Computed values

intermediate in the aqueous cleavage of the W-O bond of WO2(OH)-OWO2OH (a cluster model of WO3) by NH2OH (by its O), 3 further explicit waters, etchant at 1 mol/L, a path on which the metal first binds the new group; at this point: with the bond whole and a new group other than water on the metal; ωB97M-V/SMD//B3LYP-D4; W–O(leaving group) Wiberg bond index 0.75; IAO charge on the central W atom 2.04 e; charge of the departing O atom in the intrinsic atomic orbital basis -0.83 e